Calculated properties

Calculations on Bi on Ca's site in CaF2 in Fm-3m with G₀W₀@r2SCAN + r2SCAN relaxation energies (remark: spin-orbit coupling matters here, and is left out; the host's gap may be too narrow; not converged with the cell's size; not checked against measurements) yield a (1+/1-) thermodynamic transition level above the valence band edge of 8.53 eV and a (1-/2-) thermodynamic transition level above the valence band edge of 9.08 eV.
With RPBE on PBEsol geometries, we obtain for substitutional Co on the Zr site at a prismatic ⟨a⟩ edge dislocation in zirconium in P6₃/mmc (Burgers vector 1/3⟨11-20⟩, line along [0001], glide plane (1-100), one defect per 10.2 Å of line) (remark: the same calculation in r2SCAN missed its lab check in other metals) a defect–dislocation interaction energy, with attraction counted as positive of 1.46 eV.
With RPBE//rev-vdW-DF2, we obtain for the reaction Ru(cymene)(chd)* → Ru(chd)* + cymene* on Ru(10-15) (chd: 1,3-cyclohexadiene, cymene: p-cymene) (remark: an adsorbate's ring lies on the surface, and has nearly left its metal; the barrier may be too low, as DFT didn't follow the whole path) a transition-state energy relative to the adsorbed reactant of 0.78 eV.
With DLPNO-CCSD(T)/CBS//B3LYP-D4 plus ωB97M-V/SMD solvation, we obtain for the aqueous reaction with reactants CH₃C(O)OOH and SiH₃(CH₃) and products CH₃COOH and SiH₂(OH)(CH₃) (undissociated molecules at 1 mol/L in pure water, no explicit solvent) (remark: checked against only a few measurements) a Δ_rG(25 °C) of -435.5 kJ/mol.
Calculations on the reaction Si-H* + PO(OMe)3 → Si-PO(OMe)2* + MeOH (ligand exchange on a hydrogen-ended surface) on Si(100)-(2×1), with one H on each dimer atom (1.18 nm² cell) with RPBE//r2SCAN+rVV10 (remark: not checked against measurements) yield an E(pre-reaction complex) − E(surface) − E(gas-phase reactant) of 0.43 eV, a net energy change from isolated reactants to isolated products of 0.66 eV, a net energy change for adsorption plus surface reaction, starting from separated reactants and excluding product desorption of 0.90 eV and a desorption energy of the gas-phase product of -0.24 eV.
With r2SCAN+rVV10, we obtain for the reaction GeH3C4H9(g) → GeH2C4H9* + H* (dissociative adsorption; GeH2C4H9 goes to the Ge adatom and H to the Ge rest atom) at an adatom and the nearest rest atom (bare Ge and bare Ge) on clean Ge(111)-2×2 with adatoms (1.66 nm² cell) a TS distance between the two Ge atoms that become bonded of 2.84 Å, a transition-state interatomic distance of the H–Ge bond made in the reaction of 1.82 Å, a transition-state interatomic distance of the Ge–H bond broken in the reaction of 1.81 Å and a lower limit of the transition-state imaginary frequency of 642 cm⁻¹.
Calculations on the reaction Al(CH3CH(CH2)CH3)3* → Al(CH3CH(CH2)CH3)2* + CH3CH(CH2)CH3* on Al-terminated θ-CuAl2(001) precovered with 1.6 hfac per nm² (1.83 nm² cell, hfac: hexafluoroacetylacetonate) with harmonic transition-state theory on RPBE//rev-vdW-DF2 (remark: the barrier may be far too high, as the top wasn't joined to the reactant; no saddle, as the path falls straight to the products; may be too fast, as any rise to the separated fragments isn't counted) yield a log10 of the reactive sticking coefficient at 300 °C, neglecting site blocking by the layer of -34.0.
With PBEsol ΔSCF on r2SCAN+rVV10 geometries, we obtain for an N atom (bonded to 2 C and Zr, and to Si of the surface; one of 2 alike) of intact adsorbed Zr(NMe2)4 on NiSi(010) (clean surface, Pnma indexing, b = shortest axis) (coverage 0.44 per nm²) (remark: its lab check passed, but had no case like this; the thin slab distorts; the surface is metastable, as it has a lower form; partly dissociated, with a bond stretched by over 18%) a N 1s core-level binding energy relative to E_F (calibrated against one experimental peak) of 399.15 eV.
With harmonic transition-state theory on r2SCAN+rVV10//rev-vdW-DF2, we obtain for the reaction Ti(N(CH3)2)2Cl2* + SiCl3* → Ti(N(CH3)2)2Cl* + SiCl4* on Si/Ti-terminated C54-TiSi2(131) (axes a < b < c) (remark: the same calculation in rev-vdW-DF2 missed its lab check on barriers; close to its periodic image, so may depend on the cell's size; only an estimate, as no saddle converged; further bonds break past the saddle) a log10 of the forward rate constant in site⁻¹ s⁻¹ at 200 °C and unit coverages of -2.0, a log10 of the forward rate constant in site⁻¹ s⁻¹ at 300 °C and unit coverages of 0.8, a log10 of the forward rate constant in site⁻¹ s⁻¹ at 400 °C and unit coverages of 2.7 and a lg(k_rev/s⁻¹) at 300 °C, site-normalised, unit coverages of 12.8.
Calculations on a Ge monomer on bare InP(110) with transition-state theory on HSE06//r2SCAN+rVV10 with r2SCAN+rVV10's prefactor (remark: the same calculation in r2SCAN+rVV10 missed its lab check on barriers) yield a hopping rate per path in the easiest direction at 25 °C of 6.4e+06 s⁻¹, a hopping rate per path in the easiest direction at 100 °C of 8.8e+07 s⁻¹, a hopping rate per path in the easiest direction at 250 °C of 1.7e+09 s⁻¹ and a hopping rate per path in the easiest direction at 400 °C of 9.1e+09 s⁻¹.
With DFT (r2SCAN), we obtain for an O atom (bonded to 2 In, 1 Ga and 1 Zn; 2.92 Å from the defect) at an O vacancy with one H 2.7 Å away (charge -1; as H on metal; the missing O was bonded to 3 In; the metals nearest to the vacant site are Ga at 1.6 Å, In at 2.1 Å, In at 2.1 Å, In at 2.2 Å and In at 3.9 Å) in amorphous In-Ga-Zn oxide (In:Ga:Zn = 10:1:1) (remark: such values missed their lab check; a learned potential made the glass; it may ionize in a larger cell; metals trap two of the electrons, and in HSE06 such forms are almost never as stable as charge +1) a ¹⁷O C_Q of 2.50 MHz and an EFG asymmetry parameter η of 0.34.
Calculations on a single Al atom adsorbed at the B step edge (triangular microfacet) of Hf(0001) with RPBE (remark: the same calculation in r2SCAN+rVV10 missed its lab check on metal adatoms) yield an atomic adsorption energy at the ascending step edge, relative to the free atom (negative if bound) of -3.890 eV.
With optB88-vdW//rev-vdW-DF2, we obtain for the isomerization of adsorbed cyclo[CH(CH₃)CH₂N(CH₃)₂SiHO] to adsorbed SiHN(CH₂CH(CH₃)(O))(CH₃)₂ on the (111) facet of Ni (remark: the same calculation in rev-vdW-DF2 missed its lab check) a transition-state energy relative to the adsorbed reactant of 1.23 eV.
Calculations on an N vacancy with added H near the interface of Si₃N₄ on the polar faces of GaN (6.0 Å into the GaN from interface 2, the N face, (000-1), of GaN against Si3N4) with hybrid DFT (HSE06) (remark: one site in one model; not checked against measurements) yield an E_b(H) at constant q = +1 (vs. free H atom, E_b > 0 means bound) of 1.16 eV, an E_b(H) at constant q = 0 (vs. free H atom, E_b > 0 means bound) of 2.28 eV, an E_b(H) at constant q = -1 (vs. free H atom, E_b > 0 means bound) of 1.77 eV and a H removal energy referenced to the free atom at E_F = E_v + E_g of GaN (positive if bound) of 2.26 eV.
With PW6B95-D3(BJ)//ωB97X-D3(BJ), we obtain for the pre-reactive complex for gas-phase ligand exchange between MoF₅ and BCl₃ to form MoClF₄ and BCl₂F (doublet) (remark: not checked against measurements) an enthalpy at 298 K with respect to the infinitely separated reactants of -16.9 kJ/mol.
Calculations on migration of the nitrogen interstitial in ruthenium oxide in P4₂/mnm (at rest N takes a site of O and pushes that atom out) with DFT (r2SCAN) (remark: not checked against measurements; run without spin, though r2SCAN would give the crystal moments) yield a migration energy for three-dimensional diffusion excluding zero-point energy of 1.38 eV and a migration energy for three-dimensional diffusion including zero-point energy of 1.34 eV.